Calculated properties

| Crystal | Space group | Case | Method | Remark | Result | experiment |
|---|---|---|---|---|---|---|
| Gd2CoC4 | Ibam, no. 72 | - | PBE+U | - | net magnetic moment μ 2.09 Bohr magnetons per atom | - |
| Pt2Ge | P6_3/mmc, no. 194 | at 4.5 GPa | GGA-PBEsol | - | cell volume per atom 14.9 Å3/atom | - |
| KPtS6I | P312 | - | GGA-PBEsol | - | cell volume per atom 26.9 Å3/atom | - |
| Pt2ReGa | Fm-3m, no. 225 | on the lattice of Pt2MnGa | LDA | - | electronic density of states near the Fermi level (within about 0.2 eV) 1.082 states/eV per atom; average Fermi velocity 3.059 10⁵ m/s; highest spin magnetic moment among all atomic sites 0.000 μB | - |
| InGa3Tl2P6 | P-4m2 | - | PBE0@PBE | - | theoretical minimum direct band gap 1.763 eV | - |
| V2WMoS8 | Pmm2, no. 25 | +0.75% biaxial strain in the (010) plane | r2SCAN+rVV10 | doubtful | electronic density of states near the Fermi level (within about 0.4 eV) 0.430 states/eV per atom | - |
| InGa3O6 | Cm, no. 8 | - | GGA-PBEsol | - | lattice constant b 3.174 angstrom; D_calc 5.992 g/cm³; average nearest-neighbour interatomic distance 1.880 angstrom; lattice angle β of the conventional cell 108.6 degrees | - |
| HfTiC2 | Pmmn | - | PET-OMAD-S (machine-learned potential) | - | bulk modulus B_0 244 GPa | - |
| V2Mo4InO17 | P-3m1, no. 164 | - | PBE+U | - | highest spin magnetic moment among all atomic sites 0.740 μB | - |
| ZrSSe | P-6m2, no. 187 | - | GFN1-xTB (tight binding) | doubtful: it relaxed to a cell whose proportions differ from the given one's by over 8% | cell volume per atom 22.4 Å3/atom | - |
| LaZn3Si2 | P6/mmm, no. 191 | started as P63/m | GGA-PBEsol | - | formation energy from the elements -0.21 eV per atom | - |
| Ti2Ni2GaP | R3m, no. 160 | - | GGA-PBE | - | direction-averaged hole mass m_h (harmonic mean) 0.856 m_e; Hill shear modulus 78.56 GPa; VRH-averaged elastic modulus E 200.0 GPa; elastic stiffness constant C11 256.1 GPa; elastic stiffness constant C12 98.11 GPa | - |
| Al2TeSe | R3m, no. 160 | - | LDA | - | direction-averaged hole mass m_h (harmonic mean) 0.317 m_e; Hill shear modulus 17.77 GPa; VRH-averaged elastic modulus E 44.21 GPa; elastic stiffness constant C11 87.67 GPa; elastic stiffness constant C12 22.45 GPa | - |
| BaSrMn2O6 | P-6m2, no. 187 | -1.2% uniaxial strain along [1-100] | GGA-PBE | not the ground state | net magnetic moment μ 0.60 Bohr magnetons per atom | - |
| ScCu2 | I4/mmm | - | r²SCAN | - | cell volume per atom 14.9 Å3/atom | - |
| HfTiN2 | P4/mmm, no. 123 | - | r²SCAN | - | electronic density of states near the Fermi level (within about 0.4 eV) 0.373 states/eV per atom | - |
| In2GaSe3 | Immm, no. 71 | - | PET-MAD-S 1.6 (machine-learned potential) | - | lowest ω_opt(Γ) (< 0 if imaginary) -28.69 cm^-1 | - |
| Mg2SbTe2 | P6_3/mmc, no. 194 | - | PBE+D3(BJ) | without LO-TO splitting | highest Γ-point phonon frequency 240 cm^-1 | - |
| Mg2GeSiO6 | Cc, no. 9 | +4.5% shear strain between [100] and [010] | PBE+D3(BJ) | - | direction-averaged hole mass m_h (harmonic mean) 3.917 m_e | - |
| TaW | Cmmm, no. 65 | - | revPBE | - | electronic density of states near the Fermi level (within about 0.2 eV) 0.760 states/eV per atom; average Fermi velocity 6.304 10⁵ m/s | - |
| Hf3ZrSe8 | Amm2, no. 38 | - | r²SCAN | doubtful: it includes the strain energy of another functional's geometry | formation energy from the elements -1.21 eV per atom | - |
| Zn3STe2 | C222, no. 21 | +2.4% biaxial strain in the (001) plane, other dimensions held | Stillinger-Weber (force field) | - | strain energy per atom 14.86 meV atom⁻¹; mean in-plane stress (negative in compression) 3.619 GPa | - |
| YSc3In3N7 | R3m | - | r²SCAN | - | conduction-band effective mass 0.49 m_e | - |
| LuAP (LuAlO3) | I4/mcm, no. 140 | - | GGA-PBEsol | - | cell parameter a 5.136 angstrom; length of lattice vector c 7.318 angstrom; D_calc 8.601 g/cm³; average nearest-neighbour interatomic distance 1.936 angstrom | LuAlO3 (perovskite, Pnma): density 8.3 g/cm³ (single crystal, Ce-activated) |